Simulation summary

At the PBEsol level, the ZnNiTi$_{4}$ (110) surface [No. 123] (d$_{slab}$ = 6.3 Å) shows a WF of 4.09 eV. According to SevenNet-0 (machine-learned potential), Ca substituting for Y in M'-YTaO4 [P2/c] (1 in 4) has an energy of substitution of 3.22 eV. At the PBEsol level, the Mo$_{3}$Nb$_{2}$ (110) surface [No. 123] (d$_{slab}$ = 9.0 Å) shows a density of states N(E) averaged over approximately E$_{F}$ ± 0.2 eV of 0.794 states/eV per atom. According to r²SCAN, iodine at the tellurium position in Ga$_{2}$S$_{2}$Te [No. 109] (substitution level 1/6) has an energy of substitution of 1.22 eV. According to HISS, the CdAuKS$_{2}$ (010) surface [No. 13] (d$_{slab}$ = 16.0 Å) has a valence band maximum below the vacuum level of 5.78 eV. At the HSE06 level, Te substituting for Se (site 1 of 2) in CuBSe2 [Pna21] (1 in 16) (remark: doubtful: it includes the strain energy of another functional's geometry) shows an energy of substitution of 0.81 eV. At the WC level, SnGe$_{2}$SiSeS$_{7}$ [No. 1] (remark: doubtful: it includes the strain energy of another functional's geometry) shows a ΔH$_{f}$ of -0.38 eV/atom. At the r²SCAN level, the RhCs$_{2}$F$_{4}$Cl$_{2}$ (100) surface [No. 139] (d$_{slab}$ = 10.4 Å) shows a magnetic moment of 0.11 Bohr magnetons per atom. According to MGGAC, the Al$_{6}$Zn$_{2}$Ni (10$\bar{1}$0) surface [No. 189] (d$_{slab}$ = 11.9 Å) has a density of states N(E) averaged over approximately E$_{F}$ ± 0.2 eV of 0.303 states/eV per atom. At the r²SCAN level, arsenic at the copper position in Cu3Au-type Cu$_{3}$Pd (substitution level 1/24) shows an energy of substitution of -0.36 eV. According to HISS, the PtNbSi (010) surface [No. 62] (d$_{slab}$ = 5.7 Å) has a calculated band-gap energy of 0.00 eV. According to LDA, the (010) surface of Au6In3Sb2 [P21/c] (11.3 Å film) (remark: doubtful) has a density of states N(E) averaged over approximately E$_{F}$ ± 0.2 eV of 0.312 states/eV per atom.